First-principles data

Formula; Case; Theory; Remark; Result
low-density amorphous InGaZnO4 (4.75 g/cm³); "Zn atom (bonded to 4 O; 2.43 Å from the defect) at interstitial H (charge -1; as a hydroxyl; nearest metals Zn at 2.4 Å, Zn at 2.4 Å, Zn at 2.5 Å, Zn at 2.5 Å and Ga at 2.6 Å)"; LAK on r2SCAN geometries; "such values missed their lab check; a learned potential made the glass; it may ionize in a larger cell; metals trap two of the electrons, and in HSE06 such forms are almost never as stable as charge +1"; ⁶⁷Zn NMR quadrupolar coupling parameter C_Q -20.6 MHz
indium zinc oxide (amorphous, 1 In per 3 Zn); Zn atom (bonded to 4 O at 1.96 to 2.17 Å), defect-free, melt-quenched sample 1; r2SCAN; "such values missed their lab check; a learned potential made the glass"; "⁶⁷Zn NMR quadrupolar coupling parameter C_Q 45.0 MHz; asymmetry parameter of the nuclear quadrupole interaction 0.33"
amorphous In-Ga-Zn oxide (In:Ga:Zn = 1:1:4); Zn atom (bonded to 4 O at 1.90 to 2.06 Å), defect-free, quenched sample 3; LAK on r2SCAN geometries; "such values missed their lab check; a learned potential made the glass; the sign means little, as η is near 1"; ⁶⁷Zn NMR quadrupolar coupling parameter C_Q -14.7 MHz
gallium zinc oxide (amorphous, 1 Ga per 5 Zn); "Zn atom (bonded to 4 O; 3.68 Å from the defect) at interstitial H (charge -1; as H on metal; nearest metals Zn at 1.6 Å, Zn at 2.7 Å, Zn at 2.8 Å, Zn at 3.0 Å and Zn at 3.2 Å)"; HSE06 on r2SCAN geometries; "such values missed their lab check; a learned potential made the glass; usually not the lowest form at this charge; includes a lasting rearrangement of the glass"; ⁶⁷Zn NMR quadrupolar coupling parameter C_Q 21.6 MHz
gallium zinc oxide (amorphous, 1 Ga per 1 Zn); Zn atom (bonded to 5 O at 1.95 to 2.23 Å), defect-free, melt-quenched sample 1; r2SCAN; "such values missed their lab check; a learned potential made the glass"; "⁶⁷Zn NMR quadrupolar coupling parameter C_Q 13.8 MHz; asymmetry parameter of the nuclear quadrupole interaction 0.38"
In-Ga-Zn oxide (amorphous, 3:1:2 metal atomic ratio); Zn atom (bonded to 4 O at 1.92 to 2.00 Å), defect-free, melt-quenched sample 5; r2SCAN with semicore states; "such values missed their lab check; a learned potential made the glass"; ⁶⁷Zn NMR quadrupolar coupling parameter C_Q 24.9 MHz
In-Ga-Zn oxide (amorphous, 1:3:6 metal atomic ratio); "Zn atom (bonded to 4 O; 3.11 Å from the defect) at an O vacancy holding one H (charge +1; as H on metal; the missing O was bonded to 2 Ga and 1 Zn; nearest metals Ga at 1.8 Å, Zn at 2.3 Å, Ga at 2.3 Å, Zn at 3.1 Å and Ga at 3.1 Å)"; HSE06 on r2SCAN geometries; "such values missed their lab check; a learned potential made the glass"; ⁶⁷Zn NMR quadrupolar coupling parameter C_Q -23.2 MHz
indium zinc oxide (amorphous, 1 In per 1 Zn); Zn atom (bonded to 5 O at 1.98 to 2.14 Å), defect-free, melt-quenched sample 2; r2SCAN with semicore states; "such values missed their lab check; a learned potential made the glass"; ⁶⁷Zn NMR quadrupolar coupling parameter C_Q 14.9 MHz
In-Ga-Zn oxide (amorphous, 4:2:3 metal atomic ratio); "Zn atom (neighbours O at 1.84, 1.91, 2.02 and 2.18 Å; nearest metal In at 2.98 Å; 3.22 Å from the defect) at interstitial H (charge +1; as a hydroxyl; nearest metals In at 2.7 Å, Ga at 2.7 Å, In at 2.8 Å, In at 2.8 Å and Ga at 3.2 Å)"; r2SCAN; "such values missed their lab check; a learned potential made the glass"; "⁶⁷Zn NMR quadrupolar coupling parameter C_Q -33.3 MHz; asymmetry parameter of the nuclear quadrupole interaction 0.58"
In-Ga-Zn oxide (amorphous, 2:2:1 metal atomic ratio); "Zn atom (neighbours O at 1.92, 1.93 and 2.05 Å; H at 1.64 Å; nearest metal In at 3.03 Å; 1.64 Å from the defect) at interstitial H (charge -1; as H on metal; nearest metals Zn at 1.6 Å, In at 1.9 Å, In at 3.0 Å, Zn at 3.3 Å and Zn at 3.3 Å)"; HSE06 on r2SCAN geometries; "such values missed their lab check; a learned potential made the glass; usually not the lowest form at this charge; includes a lasting rearrangement of the glass"; "⁶⁷Zn NMR quadrupolar coupling parameter C_Q 16.3 MHz; asymmetry parameter of the nuclear quadrupole interaction 0.86"
In-Ga-Zn oxide (amorphous, 1:1:2 metal atomic ratio); Zn atom (bonded to 4 O at 1.90 to 2.03 Å) (the higher in coupling of 2 such), defect-free, melt-quenched sample 1; HSE06 on r2SCAN geometries; "such values missed their lab check; a learned potential made the glass"; ⁶⁷Zn NMR quadrupolar coupling parameter C_Q 20.1 MHz
gallium zinc oxide (amorphous, 1 Ga per 2 Zn); "Zn atom (bonded to 4 O; 3.26 Å from the defect) at interstitial H (charge +1; as a hydroxyl; nearest metals Zn at 2.5 Å, Zn at 2.5 Å, Zn at 2.5 Å, Zn at 2.9 Å and Ga at 2.9 Å)"; r2SCAN; "such values missed their lab check; a learned potential made the glass"; "⁶⁷Zn NMR quadrupolar coupling parameter C_Q -14.0 MHz; asymmetry parameter of the nuclear quadrupole interaction 0.49"